* YPd2Sn (space group P63/mmc): DFT-PBEsol average DOS within approximately ±0.4 eV of the Fermi level 0.496 states/eV per atom
* tetragonal Hf2Pt9Ga (space group P4/mmm), neutral Pt vacancy (V_Pt) (site 2 of 4), supercell of 24 atoms: optB88-vdW average DOS within approximately ±0.4 eV of the Fermi level 0.383 states/eV per atom
* tetragonal K2CaCdSb2 (space group P-4m2), Bi dopant on a Cd site (Bi_Cd), 1 out of 4: r2SCAN+D4 (remark: doubtful: the moment doesn't fit the electron count, so bands are partly filled on this k-mesh) total magnetization of the cell 0.735 Bohr magnetons, highest spin magnetic moment among all atomic sites 0.230 Bohr magnetons
* InGa6Sb7 (space group P1), Cd substituting for Ga (site 1 of 3), 1 in 12: DFT-r2SCAN calculated widest band gap in the vicinity of the Fermi level 0.242 eV, calculated gap between the highest occupied and lowest unoccupied levels 0.000 eV
* orthorhombic Li2ZrO3 (lithium zirconium oxide) (space group Cmmm), (1 0 0)-oriented surface, 4.2 Å thick film: DFT-HSE06 average nearest-neighbour interatomic distance 1.950 Å, slab thickness d between the centres of the outermost atoms 2.323 Å, shortest nearest-neighbor distance 1.910 Å
* (0 1 0)-oriented monoclinic TiMo8 surface (space group C2/m), 6.6 Å thick film: DFT-HSE06 (remark: doubtful: it includes the strain energy of another functional's geometry) surface energy γ 3.3 J/m²
* HfZrNbS6, neutral antisite Nb on the Zr sublattice (Nb_Zr) in a sheet, 36-atom cell, chemical potentials of the pure elements: r2SCAN+SOC (remark: doubtful: it includes the strain energy of another functional's geometry) formation energy 1.7 eV
* trigonal Li2UBr6 (space group P-31c): HISS (remark: not the ground state) hole eff. mass (directional harmonic avg.) 1.098 m₀, highest spin magnetic moment among all atomic sites 1.940 Bohr magnetons
* orthorhombic SrLaSi3 (space group Cmcm): DFT-r2SCAN average DOS within approximately ±0.4 eV of the Fermi level 0.513 states/eV per atom
* tetragonal Ti2FeCoSb2 (space group P-4m2): DFT-r2SCAN average DOS within approximately ±0.4 eV of the Fermi level 0.361 states/eV per atom, DOS spin polarization near EF -72.35 %, highest spin magnetic moment among all atomic sites 1.820 Bohr magnetons
* orthorhombic Au2Ag (space group Pnma): r2SCAN+SOC average DOS within approximately ±0.4 eV of the Fermi level 0.260 states/eV per atom
* tetragonal Zn3BN3 (space group P4/mmm): DFT-PBEsol power reflection coefficient at 589 nm 18.94 %, 589 nm refractive index 2.532, Im(ñ) at 589 nm 0.142, 193 nm refractive index 2.526, Im(ñ) at 193 nm 1.570
* tetragonal TiNb2Ga4 (space group I4/mmm): r2SCAN+SOC average DOS within approximately ±0.2 eV of the Fermi level 0.276 states/eV per atom
* CaPb2Br6, two-dimensional (2D) nanosheet: HISS electron affinity 3.7 eV
* NaSe (space group P63/mmc), (11-20) surface, 9.3 Å film: DFT-HSE06 surface energy γ 0.3 J/m²
* trigonal KTlAu2Te2 (space group P-3m1), neutral K self-interstitial (K_i), 24-atom cell, chemical potentials of the pure elements: SevenNet-0 (machine-learned potential) formation energy -0.6 eV